When the reaction Mo(CO)6 → Mo(CO)5* + CO on α-cristobalite SiO2(101) with 4.9 Si-H per nm² (1.63 nm² cell, gas at 10 Pa) is calculated with transition-state theory on r²SCAN+rVV10 (remark: this method missed its lab check on sticking probabilities; a lower path may exist; the saddle may be that of another motion), the Arrhenius activation energy at 250 °C, relative to the adsorbed state is 1.57 eV, the log10 of the frequency factor for reaction of the adsorbed molecule in s⁻¹ at 250 °C is 13.4, the lg(k/s⁻¹) for the reaction starting from the adsorbed state, 250 °C is -1.7, the log10 of the back-reaction rate constant in s⁻¹ at 250 °C is 8.6 and the decadic logarithm of the reaction probability per incident molecule at 250 °C is -15.4.
We ran transition-state theory on optB88-vdW//r²SCAN+rVV10 on the reaction O-H* + Hf(NMe2)4 → O-Hf(NMe2)3* + HNMe2 (Hf(NMe2)4 = tetrakis(dimethylamido)hafnium) at a full inhibitor layer of 1,2-ethanedithiol (bound by ethanedithiol + OH* → C2H5S2* + H2O; 3.3 per nm²) on amorphous HfO2 with 6.7 OH per nm² (1.19 nm² cell, gas at 10 Pa) (remark: not checked against measurements; from a constrained structure, not a true saddle; one patch of a glass that a learned potential made; with estimated vibrations) and found that its lg(k/s⁻¹) for the reaction starting from the adsorbed state, 250 °C is -5.0.
We ran r²SCAN+rVV10 on the reaction SiMe2Cl2 → SiC2H6Cl* + Cl* (SiMe2Cl2 = dichlorodimethylsilane) on clean Cu(111) surface (cell footprint 0.88 nm²) (remark: not checked against measurements) and found that its reaction energy to the adsorbed products, relative to the separated reactants is -1.20 eV.
We ran transition-state theory on r²SCAN+rVV10 on the reaction O-H* + Hf(NMe2)4 → O-Hf(NMe2)3* + HNMe2 (Hf(NMe2)4 = tetrakis(dimethylamido)hafnium) at a full inhibitor layer of bis(dimethylamino)dimethylsilane (bound by SiMe2(NMe2)2 + H* → SiC4H12N* + C2H7N; 2.0 per nm²) on amorphous MoO3 surface bearing 4.1 OH groups per square nanometer, a model of the native oxide on Mo metal (cell footprint 1.46 nm², gas pressure set to 10 Pa) (remark: not checked against measurements; from a constrained structure, not a true saddle; one patch of a glass that a learned potential made; the true top may be higher; with estimated vibrations) and found that its log10 of the net rate per site in s⁻¹ at 150 °C, ignoring competing reactions is 4.1, its log10 of the net rate per site in s⁻¹ at 250 °C, ignoring competing reactions is 4.1 and its log10 of the net rate per site in s⁻¹ at 350 °C, ignoring competing reactions is 4.0.